Computed values

We ran r²SCAN on BPt2Ta (P6222) and found that its atomic volume is 15 Å³ per atom. When FeN3Re2 (P4/mmm) (no spin) is calculated with r²SCAN, the atomic volume is 10 Å³ per atom. We ran r²SCAN on CMn6V3 (I4/mmm) and found that its atomic volume is 13 Å³ per atom. When AlP4Ti3 (P-3m1) is calculated with r2SCAN+rVV10, the atomic volume is 17 Å³ per atom. We ran r²SCAN on TiTa2WReB4C3 (P3m1) and found that its atomic volume is 10 Å³ per atom. When Nb2V3Ge (R-3m) is calculated with r²SCAN, the atomic volume is 15 Å³ per atom. When C6HfPbSi2Ti8 (P3m1) is calculated with r²SCAN, the atomic volume is 13 Å³ per atom. We ran r²SCAN on CuMgMo2N3 (P1) and found that its atomic volume is 10 Å³ per atom. When Ba3O5Zn2 (C2/c) is calculated with r²SCAN, the atomic volume is 18 Å³ per atom. We ran r²SCAN on CoFe4GaPt2 (P4/mmm) and found that its atomic volume is 13 Å³ per atom. We ran r²SCAN on Cu2Mo2O5 (Pmma) and found that its atomic volume is 13 Å³ per atom. When B2Co4FeTi3 (P4/mbm) is calculated with r²SCAN, the atomic volume is 11 Å³ per atom.